1. MoCp(CO)2(NO) adsorbed on Mo(110) precovered with 1.7 (Cp) per nm², 1.75 nm² cell: rev-vdW-DF2 (remark: an adsorbed state may be short-lived; it may split as it lands) shortest bond from adsorbate Mo to surface Mo 2.80 Å, shortest bond from adsorbate C to surface Mo 2.19 Å, shortest bond from adsorbate O to surface Mo 2.09 Å, shortest bond from adsorbate N to surface Mo 2.08 Å, longest Mo-C bond length within the adsorbate 2.36 Å, C-C bond length within the adsorbate 1.43 Å